Formula	Case	Theory	Remark	Bulk-to-segregation-site energy difference for the solute, substitutional in bulk CuAl2 as reference (negative = exothermic segregation) [eV]
Sn-for-Al substitution at the (211) twin boundary in θ-CuAl2	substituting on the most compressed Al site, one solute atom per 0.74 nm²	r²SCAN	not checked against measurements	0.15